First-principles data

According to HSE06, an O vacancy near the interface of a nitrogen-treated SiO2 layer on Si(001) (z = 2.7 Å into a-SiO2 (z = 0 at interface 1), bonding neighbors: 2 Si) (remark: one site in one model) has a net spin moment (charge state +1) of 1 μB, a shortest distance across the vacancy, Si-Si (charge state +1) of 2.99 Å and a largest Hirshfeld spin of one atom, on Si (charge state +1) of 0.40 μB.

At the detailed balance with unit sticking on RPBE//rev-vdW-DF2 level, NH3 adsorbed on Al/Cu-terminated θ-CuAl2(101) (remark: the same calculation in rev-vdW-DF2 missed its lab check on binding energies) shows a log10 of the desorption rate constant in s⁻¹ (200 °C) of 11.1, a log10 of the desorption rate constant in s⁻¹ (300 °C) of 11.8 and a log10 of the desorption rate constant in s⁻¹ (400 °C) of 12.3.

At the r²SCAN+rVV10 on r²SCAN geometries level, the recoil ejection of HfF from the surface of amorphous HfO2 with 6.7 OH per nm², then modified (OH replaced by F: 6.7 per nm²) (kick along the outward normal to the group HfF as a whole, which has 2 Hf-O and 3 Hf-F bonds to the surface and whose Hf lies 1.90 Å below the highest atom, 1.19 nm² cell at 0 K) (remark: not checked against measurements; a learned potential made the glass) shows a frozen-atom removal energy (to take neutral HfF far away with every atom frozen) of 20.31 eV.

At the r2SCAN level, Bi-doped Σ3 (112)[1-10] symmetric tilt grain boundary in bcc Mo (1 solute atom per 0.73 nm²) (remark: not checked against measurements) shows a free-surface segregation energy from a substitutional site in bulk Mo (negative if bound) (solute at its most stable site on either fracture surface) of -4.52 eV.

According to LDA on r²SCAN+rVV10 geometries, La-doped 180° (010) domain wall (La on the Hf site) in the polar orthorhombic Pca2_1 phase of HfO2 (tetragonal pattern kept, polar layers in register, +1% biaxial strain transverse to the polar axis, charge -1, defect at (0, 0, 0) (non-polar parent cell), 1 defect per 53 Å² of wall, path with O staying inside its cation tetrahedron) (remark: not checked against measurements; may be far too low, as this method favours a form midway through the step) has a barrier for the same area of wall without the defect of 0.255 eV.

According to RPBE-D3//r²SCAN+rVV10, O2 on GaN(10-10) (F on every top Ga, H on every top N, one each) (coverage 1.01 per nm², reacted: split into NOH (with NH from the surface, unbound) and O (on Ga), 1 O-O bond opened) (remark: not checked against measurements; other products may be lower) has a reactive adsorption energy from the gas (negative if exothermic) of -0.99 eV.

According to TASK on r²SCAN geometries, magnesium-doped Si3Ge (P-4m2) containing 7.5×10²⁰ cm⁻³ of substitutional Mg_Si (2.08% of that sublattice) (long-range-ordered alloy, q = 0 dopant with periodic images, nearest neighbors 2 Si and 2 Ge, r2SCAN lattice of the undoped host, site point group mm2, no SOC) (remark: not checked against measurements; its carriers are neither clearly free nor bound; the valence band edge is ill-defined) has a calculated mean energy of the impurity band in the gap (above the valence band edge) of 0.08 eV, a calculated bottom of the impurity band in the gap (above the valence band edge) of -0.10 eV, a calculated top of the impurity band in the gap (above the valence band edge) of 0.29 eV, a filling of the impurity band in the gap of 23 %, a share on Mg of the impurity band in the gap of 3 % and a share on Mg's neighbors of the impurity band in the gap of 31 %.

According to r2SCAN, Cl-doped anatase TiO2 (I41/amd) with 1.56% of the O sites substituted (9.1×10²⁰ cm⁻³) (neutral dopant array, unrelaxed cell (undoped r2SCAN lattice), site symmetry m, SOC off) (remark: the same calculation in HSE06 missed its lab check; another form is close in energy, and other methods may prefer it) has a Fermi level above the valence band edge of 2.952 eV, an optical effective mass of the electrons of 0.940 m_e and a unscreened plasma energy of 1.16 eV.

According to r²SCAN+rVV10, a lone Y ad-atom on Ir(100) (remark: this method missed its lab check on barriers) has a hopping diffusion barrier in the easiest direction of 0.704 eV.

At the HISS + transition-state theory with r²SCAN prefactors level, interstitial O in amorphous In-Ga-Zn oxide (In:Ga:Zn = 1:3:6) (mean over sites) (remark: a learned potential made the glass; not checked against measurements; it may sooner change its charge at most sites; a lower hop is often missed) shows a log10 of the lowest-barrier hop's rate per second (charge 0, the O-O bond passes to another pair of O, at 100 °C) of -11.2, a log10 of the lowest-barrier hop's rate per second (charge 0, the O-O bond passes to another pair of O, at 250 °C) of -4.3 and a log10 of the lowest-barrier hop's rate per second (charge 0, the O-O bond passes to another pair of O, at 400 °C) of -0.4.

According to RPBE on r²SCAN geometries, Sb migration by the vacancy mechanism in NbC (space group Fm-3m) (on Nb's site, paired with a vacancy of Nb) (remark: not checked against measurements; the ideal crystal is unstable in this method) has a solute-vacancy binding energy (positive if they attract) of 0.06 eV.

According to r²SCAN-D4//ωB97X-D3(BJ), the gas-phase ion-pair formation e⁻ + Mo(NMe2)3 → Mo(NMe2)2⁻ + NMe2⁺ (rearranged) + e⁻ (remark: not checked against measurements) has a thermochemical threshold energy at 0 K of 8.69 eV.

At the HISS + transition-state theory with r²SCAN prefactors level, amorphous indium gallium zinc oxide (In:Ga:Zn = 2:1:2 in atomic ratio) with interstitial hydrogen (site-averaged value) (remark: a learned potential made the glass; not checked against measurements; leaves out hops that are too fast for the theory, which lowers the mean) shows a log10 of the lowest-barrier hop's rate per second (charge +1, the proton moves to another O, at 400 °C) of 6.9.

At the r²SCAN+rVV10 level, anatase-type TiO2 containing 1 interstitial Li and 1 Ti-site In for every 16 formula units (min-energy config. found, stress = 0, SG Pm) (remark: not checked against measurements; functionals give different space groups) shows a mean bond length of In of 2.101 Å, a shortest bond of In of 2.062 Å, an effective coordination number of In of 5.8, a largest displacement of In from its ideal site of 0.02 Å, a mean bond length of Ti of 1.948 Å and a shortest bond of Ti of 1.864 Å.

According to PBEsol on r²SCAN geometries, a primary Se recoil in tungsten diselenide (2H stacking, 3 W nearest neighbours, 0 K, 150-atom cell with r2SCAN+rVV10 lattice parameters, initial velocity roughly 3° from [0001], at 47° to a bond, line of flight passing 0.2 Å from the Se atom 3.3 Å ahead, individual trajectory for a 42.8 eV recoil) (remark: not checked against measurements) has a potential energy over the perfect crystal's (at the trajectory's highest frame) of 30.56 eV.

At the HSE06-D3(BJ)//r²SCAN+rVV10 level, the etch reaction SrF2(s) + 2 HI(g) → SrI2(g) + 2 HF(g) of bulk SrF2 crystal (space group Fm-3m) (remark: only r2SCAN+rVV10 has a lab check's verdict) shows an overall reaction energy per atom removed of 3.60 eV.

At the RPBE-D3(0) on r²SCAN+rVV10 geometries level, one P atom on free-standing monolayer 1H-WSe2 with a double Se vacancy spanning both faces at minimum separation (remark: r2SCAN+rVV10 missed the one such barrier measured; bonds of the sheet break open; only between two bound sites, not for getting free; leaving the opening costs more; partly strain, at r2SCAN+rVV10's lattice constant) shows a barrier to pass through the sheet from where it lands of 1.33 eV.

According to r²SCAN+rVV10, the etch step NF3(g) → F (on 1 Ge) + NF2 (on 1 O) (NF3 breaking its N-F bond) on bare rutile GeO2(110) (1.07 nm² cell) (remark: sensitive to the slab's thickness) has a F-N distance at the transition state (a bond that the reaction breaks) of 1.93 Å.

At the HSE06 (partly with r²SCAN force constants) + T-matrix and Boltzmann transport level, Na at an interstitial site in beta-silicon nitride (space group P63/m) (q = +1, defect density 1×10²⁰ cm⁻³, RTA at 300 K, without phonon-carrier scattering) (remark: the same calculation in r2SCAN missed its lab check on dopants that give free carriers; the defect's scattering is probably a little low; this method makes the pure crystal's conductivity far too high; rough, as an atom is too loosely held to be harmonic) shows a phonon frequency (below which 50% of the heat is carried) of 4.5 THz and a phonon mean free path (below which 50% of the heat is carried) of 240 nm.

According to LAK on r²SCAN geometries, a Ga atom (bonded to 5 O; 3.40 Å from the defect) at an O vacancy (charge 0; the missing O was bonded to 2 In and 1 Ga; nearest metals Ga at 1.6 Å, In at 1.7 Å, In at 2.7 Å, In at 2.9 Å and Ga at 3.4 Å) in amorphous In-Ga oxide (In:Ga = 1:2) (remark: such values missed their lab check; a learned potential made the glass) has a quadrupole coupling C_Q of ⁷¹Ga of 16.7 MHz.

At the transition-state theory on PBEsol level, a single titanium adatom at an A-type step, with its square microfacet, on Pt(111) (remark: the same calculation in r2SCAN+rVV10 missed its lab check on barriers; the prefactor is assumed, and may be tenfold off) shows a rate per path of descending the step by exchange (25 °C) of 2e+09 s⁻¹, a rate per path of descending the step by exchange (100 °C) of 9.1e+09 s⁻¹, a rate per path of descending the step by exchange (250 °C) of 5.2e+10 s⁻¹ and a rate per path of descending the step by exchange (400 °C) of 1.4e+11 s⁻¹.

At the r2SCAN level, an O vacancy with added NH near the interface of amorphous HfO2 on amorphous In2O3 (1.3 Å into the amorphous In2O3 from interface 1) (remark: one site in one model; one charge is only metastable; the glass itself may hold the carrier; the passivant doesn't stay bonded at the defect; the defect moves or rebonds away from this site; a nearby site is lower; a lower state of another sort isn't counted; includes a wider rearrangement of the stack; an unsure charge correction; its depth differs with its charge; the same calculation in HSE06 missed its lab check) shows a transition level above valence band of amorphous In2O3 (+5/+4) of 2.02 eV.

According to HSE06 on r²SCAN geometries, a Zn atom (bonded to 4 O at 1.91 to 2.09 Å) in amorphous Ga-Zn oxide (Ga:Zn = 2:1) (defect-free, quenched sample 8) (remark: such values missed their lab check; a learned potential made the glass) has a quadrupole coupling C_Q of ⁶⁷Zn of 32.0 MHz.

At the RPBE-D3//r²SCAN+rVV10 level, Si(OEt)4 adsorbed on α-cristobalite SiO2(101) with 4.9 F per nm² (coverage 0.61 per nm², intact) (remark: not checked against measurements) shows an adsorption energy (negative if bound) of -0.58 eV.

According to PBEsol, Ta at the coincidence interface of Cu(111) with Ti(0001) (one solute atom per 0.66 nm², matched at 4:3 surface cells, rotated by 30°, Ti strained by -0.6% and -0.6%) (remark: the same calculation in r2SCAN missed its lab check; an idealized interface, with no sites tried inside the Ti; the conductor would break within itself first) has a Rice-Wang change in the work of separation per solute atom (negative if embrittling) (solute on the Ti fracture surface) of 1.50 eV.

At the optB86b-vdW on r²SCAN geometries level, Be at an interstitial site in hexagonal tantalum diboride (space group P6/mmm) (remark: not checked against measurements; it pushes an atom of B off its site) shows a solution energy (against bulk Be) of 4.68 eV.

According to RPBE on r²SCAN geometries, Fe diffusion by exchange with a vacancy in tetragonal TiAlN2 (space group I41/amd) (ordered-alloy cell, substitutional defect at N as a complex with a N monovacancy) (remark: not checked against measurements) has a solute-vacancy binding energy (positive if they attract) of 0.98 eV.

According to r2SCAN, tetragonal tantalum trialuminide (space group I4/mmm) (D022 lattice held at a constant hydrostatic tension of 2 GPa and strained in tension along [001], other stresses relaxed, stress and strain counted from the hydrostatically loaded state) has a distance between the Ta-Al neighbours that the load stretches most (at 0% tensile strain) of 2.875 Å, a distance between the Ta-Al neighbours that the load stretches most (at 1% tensile strain) of 2.889 Å, a distance between the Ta-Al neighbours that the load stretches most (at 2.5% tensile strain) of 2.910 Å, a distance between the Ta-Al neighbours that the load stretches most (at 5% tensile strain) of 2.947 Å, a distance between the Ta-Al neighbours that the load stretches most (at 7.5% tensile strain) of 2.985 Å and a distance between the Ta-Al neighbours that the load stretches most (at 10% tensile strain) of 3.024 Å.

At the r²SCAN+rVV10 level, initially bare tetragonal SrTiO3(001), SrO-ended, after adsorbing 14.9 HF per nm² (1.21 nm² cell) (remark: a rebuilt layer, which a real surface needn't reach) shows a mean Bader charge before the modification (surface O bonded to 1 H of the added atoms) of -1.34 e, a mean Bader charge after the modification (surface O bonded to 1 H of the added atoms) of -1.36 e, a mean length of the intact back bonds to Sr, Ti before the modification (surface O bonded to 1 H of the added atoms) of 2.270 Å and a mean length of the intact back bonds to Sr, Ti after the modification (surface O bonded to 1 H of the added atoms) of 2.448 Å.

At the HSE06 level, a complex of a substitutional Zr impurity at the Al site and a substitutional Zr impurity at the Al site in aluminum nitride (charge -1, spin 1/2, about Cs symmetry, nucleus: Zr with 5 N at 2.10 to 2.79 Å, part of the defect, 2.79 Å from the atom with the most spin) (remark: not checked against measurements) shows a quadrupole coupling eQVzz/h of ⁹¹Zr of -27.6 MHz and a field-gradient asymmetry η of 0.64.

According to r2SCAN, an O atom (bonded to 1 Ga and 3 Zn; 2.72 Å from the defect) at an O vacancy holding one H (charge +1; as H on metal; the missing O was bonded to 1 Ga and 2 Zn; nearest metals Zn at 1.7 Å, Zn at 1.9 Å, Ga at 2.4 Å, Zn at 2.8 Å and Zn at 2.8 Å) in amorphous Ga-Zn-O with Ga:Zn = 1:5 (remark: not checked against measurements; a learned potential made the glass; without the cell's charged background, about 0.2 eV higher per unit of positive charge; with the core hole its sign may differ) has an initial-state O 1s binding-energy shift (relative to its element's mean in the defect-free film) of 0.53 eV and an initial-state O 1s binding-energy shift (relative to the same atom without the defect) of 0.36 eV.

According to binary-encounter-Bethe (BEB) theory on G0W0 levels//ωB97X-D3(BJ), gaseous VO2 (name: vanadium dioxide) (remark: not checked against measurements) has a peak total electron-impact ionization cross section of 7.50 Å² and an electron energy at the peak of the ionization cross section of 92 eV.